Calculated properties

Formula, Space group, Functional, Remark, Excess enthalpy over a mechanical mixture of I-42m Ni3B and I-42m Co3B [meV atom⁻¹]
CoNi2B, P1, r²SCAN, "doubtful: the cells may differ in a second way, such as a distortion that only some of them made, so their differences needn't come from the stated change", 22.95